Simulation summary

Task: estimate the r2SCAN+rVV10 result for Sc2S3-type Lu₂Se₃.
Answer: Lu 5d electron count per atom (filled states) 1.9, Lu 4f electron count per atom (filled states) 14, occupied Lu 4f band center relative to the valence band maximum -4.38 eV, Se 4p electron count per atom (filled states) 4.6 and occupied Se 4p band center relative to the valence band maximum -2.15 eV